Computed values

Crystal & Case & Functional & Remark & Log10 of the net rate per site in s⁻¹, ignoring competing reactions (150 °C) & Log10 of the net rate per site in s⁻¹, ignoring competing reactions (250 °C) & Log10 of the net rate per site in s⁻¹, ignoring competing reactions (350 °C) & Log10 of the net rate per site in s⁻¹, ignoring competing reactions (450 °C) \\
\hline
non-crystalline TiO$_{2}$ with 4.1 surface OH groups per square nanometer & reaction O-H* + Si(nPr)(OMe)3 → O-Si(nPr)(OMe)2* + MeOH (Si(nPr)(OMe)3 = trimethoxy(propyl)silane), 10 Pa gas pressure, 1.46 nm² cell & transition-state theory on r²SCAN+rVV10 & this method missed its lab check on sticking probabilities; one patch of a glass that a learned potential made; the saddle covers only part of the step; the saddle may be that of another motion; with estimated vibrations & 2.3 & 0.8 & -0.2 & -0.9 \\